compound; space group; case; functional; remark; result
gas-phase reaction GaMe2(OiPr) → GaMe(OiPr) + Me; -; -; a collision-limit estimate on ωB97M(2)//PBE0-D3(BJ); not checked against measurements; "log10 of an upper bound on the high-pressure rate constant in s⁻¹ at 200 °C -17.1; log10 of an upper bound on the high-pressure rate constant in s⁻¹ at 300 °C -10.9; log10 of an upper bound on the high-pressure rate constant in s⁻¹ at 400 °C -6.6"
InGaZnO₄ with an amorphous structure; -; "O atom (bonded to 1 In and 3 Zn; 2.59 Å from the defect) at an O vacancy (charge 0; the missing O was bonded to 2 In, 1 Ga and 1 Zn; nearest metals In at 2.1 Å, Zn at 2.2 Å, In at 2.3 Å, Ga at 2.4 Å and Zn at 3.3 Å)"; HSE06 on r2SCAN geometries; "such values missed their lab check; a learned potential made the glass"; ¹⁷O quadrupolar coupling constant C_Q -2.00 MHz
B11 ZrAg; P4/nmm, no. 129; geometry optimized at the r²SCAN level; r²SCAN; -; average carrier speed at the Fermi level 5.49 ×10⁵ m/s
free-standing HfO₂ slab (parent phase: tetragonal P42/nmc, orientation: (100), cation layers: 8); -; Miller indices refer to a 3.6 × 3.6 × 5.2 Å cell, 1×2 supercell, clean surfaces; one-shot HSE06 on r2SCAN+rVV10 orbitals and geometries; "not checked against measurements; it may have no barrier to the lower form; only metastable; the k-mesh can miss a band edge"; "ionisation energy on the higher-vacuum-level side 6.94 eV; surface ionization potential on the side where the vacuum level lies lower 6.47 eV; electron affinity (EA) at the higher-vacuum-level face 2.00 eV; lower-vacuum-level-side electron affinity 1.53 eV; computed electronic band gap (counting any surface states) 4.94 eV"
Pd diffusion along the Σ7 (321)[-111] symmetric tilt grain boundary in fcc Au; -; -; GGA-PBEsol; the same calculation in r2SCAN missed its lab check; "energy barrier for migration along [-111] of the pair formed by Pd on an Au site and an Au vacancy 0.69 eV; Pd interstitial(cy) migration barrier along [1-45] 0.76 eV"
(101)-oriented α-cristobalite SiO₂ with surface concentrations of 2.4 × 10¹⁴ OSi(CH3)3/cm² and 2.4 × 10¹⁴ OH/cm²; -; "C atom (in a molecule with no bond to the surface; bonded to 2 C and N) of intact adsorbed aniline, adsorbate coverage of 0.61 per nm²"; r2SCAN ΔSCF on r2SCAN+rVV10 geometries; "its lab check passed, but had no case like this; one of several forms of this termination"; C 1s core-electron binding energy (CEBE) from the adsorbate-free substrate's vacuum level on a scale anchored to one measured line 290.38 eV
CH₂CH(ads) → CH₂C(ads) + H(ads) on Si-terminated Mo₃Si(110); -; -; rev-vdW-DF2; this method missed its lab check; ETS − EIS, with the adsorbed reactant as initial state 0.64 eV
zinc-blende GeSi; F-43m; interstitial H, ordered model, charge +1, no free-carrier scattering, 1e20 defects/cm³, 300 K, relaxation-time approximation; PBEsol (partly with r2SCAN force constants) + T-matrix and Boltzmann transport; "the same calculation in r2SCAN missed its lab check on dopants that give free carriers; the real, disordered material conducts heat much less well; rough, as an atom is too loosely held to be harmonic"; "ν at 50% cumulative κL 1.6 THz; phonon mean free path at 50% cumulative thermal conductivity 810 nm"
gaseous Al(vinyl)Cl2⁺; -; doublet, cation of: dichloro(vinyl)aluminium; ωB97X-D3(BJ); -; "zero-point energy 1.171 eV; minimum harmonic frequency ω_min 57 cm⁻¹; highest ν_harm 3186 cm⁻¹"
otherwise H-passivated Si(001)-(2×1) surface; -; "band of the Si-Si stretch of SiH3 bonded to Si (mixed with the motion of the slab's own bonds; one mode per cell) at the reacting site after the step Si2H6(g) → SiH3* + SiH3* (at neighbouring atoms of two dimers in one row (bare Si and bare Ge)), cell area 2.4 nm²"; rev-vdW-DF2; "the product may have lower forms; less sure, as it couples to atoms that were held"; harmonic vibrational frequency 448 cm⁻¹
clean W(110); -; "reaction [C3H9O3Si]* + HfCl4 → Cl* + [C3H9O3Si]HfCl3* at a full inhibitor layer of trimethoxy(phenyl)silane (bound by SiPh(OMe)3 → SiC9H13O3* + ½ H2; 1.3 per nm²), 1.48 nm² supercell"; r2SCAN+rVV10; "not checked against measurements; a lower path may exist; the top may be a constrained point on the way into the layer"; TS energy relative to separated reactants -0.89 eV
surface decomposition of SiCl₃N(CH₃)₂* to SiCl₂N(CH₃)₂* + Cl* on the Si termination of TiSi₂(111) in the C54 phase; -; -; harmonic transition-state theory on r2SCAN+rVV10//rev-vdW-DF2; the same calculation in rev-vdW-DF2 missed its lab check on barriers; "lg(k_fwd/s⁻¹) at 200 °C 2.6; lg(k_fwd/s⁻¹) at 300 °C 4.3; lg(k_fwd/s⁻¹) at 400 °C 5.5; log₁₀(k_−1/s⁻¹), reverse step, per site with θ = 1 for each reacting adsorbate, T = 300 °C -1.6; log10 of the reactive sticking coefficient at 300 °C -7.9"
H transfer from adsorbed CH₂NH₂ to the Mo/Si-terminated tetragonal MoSi₂(110) surface to give CH₂NH* and H*; -; -; harmonic transition-state theory on rev-vdW-DF2; this method missed its lab check on barriers; "lg(k_fwd/s⁻¹) at 200 °C 3.1; lg(k_fwd/s⁻¹) at 300 °C 4.7; lg(k_fwd/s⁻¹) at 400 °C 5.9; log₁₀(k_−1/s⁻¹), reverse step, per site with θ = 1 for each reacting adsorbate, T = 300 °C -0.2"
Ni; Fm-3m, no. 225; sheared along [1-10] on (110), cell otherwise free to relax; GGA-PBEsol; -; "strain along the plane normal under 19.2% shear -2.6 %; strain along the plane normal under 21% shear -3.1 %"
SiHFBrI → SiHFBr + I (gas phase); -; -; CCSD(T)//ωB97X-D3(BJ); not checked against measurements; bond dissociation energy at 0 K 3.18 eV
bare (0001)-oriented α-Al₂O₃ substrate; -; reaction H2S → SH* + H* (dissociative adsorption), 1.37 nm² surface cell; RPBE//r2SCAN+rVV10; not checked against measurements; "pre-reaction adsorption energy, negative when bound -0.51 eV; reaction energy with the separated reactants as the zero of energy, to the product -0.99 eV; reaction energy for the lowest-energy site found, from separated reactants to product -1.19 eV"
gas-phase reaction YCp2(hmds) → YCp2 + hmds; -; hmds: bis(trimethylsilyl)amido; a collision-limit estimate on PBE0-D3(BJ); not checked against measurements; "log10 of an upper bound on the high-pressure rate constant in s⁻¹ at 200 °C -28.7; log10 of an upper bound on the high-pressure rate constant in s⁻¹ at 300 °C -19.9; log10 of an upper bound on the high-pressure rate constant in s⁻¹ at 400 °C -13.7"
gas-phase dissociative ionization e⁻ + Al(nPr)Cl2 → AlCl2⁺ + nPr + 2 e⁻; -; -; B2GP-PLYP-D3(BJ)//ωB97X-D3(BJ); not checked against measurements; thermochemical threshold Eth(0 K) 11.12 eV
wurtzite GaN; -; (Fᵢ–Mg_{Ga}) defect complex, lowest formation energy configuration for each q; DD-r2SCAN; not checked against measurements; "relaxation volume in charge state -1 with the Fermi level at the valence band maximum 12.1 Å^3; relaxation volume (charge state -1, electron reservoir at the CBM) 6.1 Å^3; change in formation energy per unit tensile biaxial strain in the (001) plane for charge state -1 with the Fermi level at the valence band maximum -181 meV/%; dE_f/dε for uniaxial stress ∥ [100] (ε > 0 in tension, q = -1, EF = E_VBM, min. over orientations) -74 meV/%; upper limit over orientations of the formation energy vs. tensile strain slope, uniaxial stress along [100], charge -1, Fermi energy at the valence band edge -54 meV/%"
gaseous RuF(CO)3; -; name: tricarbonylfluororuthenium; ωB97M-V without VV10//ωB97X-D3(BJ); not checked against measurements; average static electronic dipole polarizability 12.0 Å^3
amorphous 2:2:1 indium-gallium-zinc oxide; -; O atom (bonded to 1 In, 1 Ga and 2 Zn at 1.96 to 2.26 Å), pristine structure from quench run 4; HSE06 on r2SCAN geometries; "such values missed their lab check; a learned potential made the glass"; ¹⁷O quadrupolar coupling constant C_Q 1.43 MHz
H–Ge(110) (one Ge–H bond per surface Ge); -; band of the Ge-H stretch of GeH bonded to three Ge (12 modes per cell), cell area 1.4 nm²; GGA-PBEsol; not checked against measurements; out-of-plane IR intensity per cell 170 km/mol
the reaction SiH2OC(CH3)(CHC(CH3)(O))* → acac* + SiH2* on Si-terminated NiSi2(111); -; acac: acetylacetonate; optB88-vdW//rev-vdW-DF2; not checked against measurements; ΔrE for separately adsorbed species 0.71 eV
Si-substituted Pbcn HfO₂ (6.25% of cation sites) containing uncompensated O-site vacancies on 1.56% of O sites; -; fully relaxed, single Hf₃₀Si₂O₆₃ SQS; r2SCAN+rVV10; not checked against measurements; ΔE relative to the polar Pca2_1 phase 48.8 meV per formula unit